Calculated properties

- melt-quenched amorphous InGaZnO4 (quench rate 270 K/ps), O atom (bonded to 2 Ga and 1 Zn at 1.81 to 1.91 Å), undefected host, quenched structure no. 3: r2SCAN with semicore states (remark: such values missed their lab check; a learned potential made the glass) C_Q(¹⁷O) 4.80 MHz